Al(111) (biaxial strain ε = −1.5%) by RPBE → work function 4.03 eV
amorphous indium zinc oxide with an atomic In:Zn ratio of 1:5, Zn atom (bonded to 4 O; 3.12 Å from the defect) at interstitial H (charge -1; as a hydroxyl; nearest metals Zn at 2.3 Å, Zn at 2.3 Å, Zn at 2.5 Å, Zn at 2.5 Å and In at 2.6 Å) by r²SCAN (remark: not checked against measurements; a learned potential made the glass; it may ionize in a larger cell; metals trap two of the electrons, and in HSE06 such forms are almost never as stable as charge +1; without the cell's charged background, about 0.2 eV higher per unit of positive charge; with the core hole its sign may differ) → initial-state Zn 1s core-level binding energy shift relative to the Zn average in the defect-free film 0.07 eV, Zn 1s BE shift (initial state only, same atom, defective minus pristine) 0.00 eV
a free-standing (101) film of 6 cation layers cut from anatase (I41/amd) TiO2, 2×1 cell, bare, doped with 2 Sm for Ti and 1 O vacancy per 39 Å² cell, dopants in the outermost cation layer by r²SCAN+rVV10 (remark: not checked against measurements) → solution energy (taking up bixbyite Sm2O3 and giving off rutile TiO2) 0.508 eV per Sm, doping-induced shift of the dopant-side vacuum level relative to the far-side vacuum level -1.53 eV
bare wurtzite ZnO(10-10), ordered monolayer of the carboxylic acid C12H24O3 (R-COOH → RCOO* + H*, R = 11-hydroxyundecyl, H* on a surface anion), 4.47 molecules per nm², 3 per cell by optB88-vdW on rev-vdW-DF2 geometries (remark: not checked against measurements) → per-molecule reaction energy ΔE_r (from the uncoated surface and gaseous reactant, ΔE_r < 0 favorable) -3.41 eV
1L MoS2 + 1.4 H nm⁻², recoil ejection of H from the surface, H recoil perpendicular to and away from the surface, outermost site, 1 H–S surface bond, cell area 1.40 nm², 0 K by r²SCAN+rVV10 on r²SCAN geometries (remark: not checked against measurements) → single-point removal energy of neutral H with no geometry optimization 1.18 eV
α-cristobalite SiO2(101) with 4.9 single silanols per nm², gain peak (mostly the umbrella of CH3 bonded to Ga) in the infrared difference spectrum (after less before, reacting groups only, field normal to the surface, 20 cm-1 line width) of the step O-SiMe3* + GaMe3 → O-GaMe2* + SiMe4 (earlier: SiMe3(NMe2) binds at O-H and loses NMe2 as HNMe2), 1.6 nm² cell by r²SCAN+rVV10 (remark: such values missed their lab check in r2SCAN+rVV10; the product may have lower forms) → harm. freq. 1229 cm-1
nickel monosilicide in Pnma, #62, phosphorus interstitial defect, P replaces Si, displaced Si sits on a Ni site, displaced Ni goes off-lattice (lowest-energy site), 5 Ni/2 Si neighbours by r²SCAN → shortest P-Ni interatomic distance 2.19 angstrom, shortest P-Si interatomic distance 2.22 angstrom, P–vacancy distance (vacancy on the nearest ideal Si site) 0.24 angstrom
an O vacancy near the interface of orthorhombic HfO2(100) on amorphous Al2O3, 0.1 Å into the amorphous Al2O3 from interface 2, at a site bonded to 2 Al + 2 Hf by TASK (remark: one site in one model; a lower structure may be missing; the same calculation in HSE06 missed its lab check) → U_eff (q = +1) -0.17 eV
CH3I on (110)-oriented tetragonal MoSi2 with a mixed Mo/Si terminating layer by detailed balance with unit sticking on optB88-vdW//rev-vdW-DF2 (remark: the same calculation in rev-vdW-DF2 missed its lab check on binding energies) → log10 of the desorption rate constant in s⁻¹ at 200 °C 4.8, log10 of the desorption rate constant in s⁻¹ at 300 °C 6.6, log10 of the desorption rate constant in s⁻¹ at 400 °C 7.8
wurtzite aluminum nitride, manganese at the aluminum position, charge +1, spin 3/2, about Cs symmetry, nucleus: Al with 4 N at 1.87 to 1.94 Å, 3.13 Å from the atom with the most spin by PBEsol on HSE06 geometries → quadrupole coupling constant C_Q(²⁷Al) 4.81 MHz, N↑ − N↓ in the atom's Voronoi cell 0.008 electrons
bixbyite In2O3 in Ia-3, Hf on In's site next to Mg on In's site, in its lowest form at each charge by DD-r²SCAN (remark: the supercell may bias an open shell's anisotropy; not checked against measurements) → lowest principal value of the elastic dipole tensor for q = +1, E_F = E_VBM (positive = expansive) -5.9 eV, elastic dipole P_mid (intermediate eigenvalue, positive for outward expansion of the crystal), charge +1, E_F = VBM -5.2 eV, largest elastic dipole eigenvalue at charge +1, Fermi energy at the valence-band maximum (positive if the lattice expands) -2.4 eV
tetragonal SrTiO3 in I4/mcm, Pt on Ti's site, charge -1, spin 1/2, about C1 symmetry by DD-PBE0 on HSE06 geometries (remark: some of the distortion may be the host's own) → total net spin on oxygen atoms 0.28 electrons, total net spin on platinum atoms 0.59 electrons, total net spin on strontium atoms -0.01 electrons, total net spin on titanium atoms 0.14 electrons
the aqueous conversion of [Bi(C2HO4)(H2O)6]²⁺ (dodecahedral, singlet, ligand bound by 2 carboxyl O, protonated at carboxyl O) to [Bi(C2HO4)(H2O)7]²⁺ (dodecahedral, singlet, ligand bound by 1 carboxyl O, protonated at carboxyl O), balanced by liquid water; ligand, in any protonation state: oxalate by PBE0-D3(BJ)/SMD//B3LYP-D4 with no outer waters (remark: not checked against measurements) → standard-state Gibbs free energy change (25 °C) 21.6 kJ/mol
zirconium silicate in I4_1/amd, #141, yttrium at the zirconium position complexed with fluorine at the oxygen position, minimum-energy configuration at every charge state by DD-r²SCAN (remark: not checked against measurements) → relaxation volume in charge state 0 8.0 Å^3, formation energy sensitivity to equibiaxial tensile strain in the (001) plane for the defect with charge 0, ∂E_form/∂ε -142 meV/%, strain derivative of the defect formation energy for uniaxial stress along [100] (tensile strain positive), charge state 0, minimum over defect orientations -82 meV/%, strain derivative of the defect formation energy for uniaxial stress along [100] (tensile strain positive), charge state 0, maximum over defect orientations -53 meV/%
bare buckled-dimer Si(100), p(2×2) cell, following HBr adsorption to 5.1 × 10¹⁴ molecules cm⁻², reaction HBr(g) → HBr(surface, split or whole), 1.18 nm² surface cell by RPBE//r²SCAN+rVV10 (remark: r2SCAN+rVV10 missed its lab check on metals; a rebuilt layer, which a real surface needn't reach) → average reaction energy from 3.4 per nm² to this coverage -0.36 eV
amorphous phase of Hf2Si2O5N2, one He atom by r²SCAN+rVV10 (remark: not checked against measurements; a learned potential made the glass) → median percolation barrier for permeation through 5 glass cells, each measured from the free gas 0.85 eV, zero-point-corrected permeation barrier (maximum along the most favorable pathway through the glass, referenced to the isolated gas-phase species, median of 5 simulation cells) 0.91 eV